Simulation summary

| Compound | Symmetry | Method | Remark | E_f [eV/atom] |
|---|---|---|---|---|
| NiPtGe₂ | P2₁/m, #11 | PBE+rVV10L | doubtful: it includes the strain energy of another functional's geometry | -0.41 |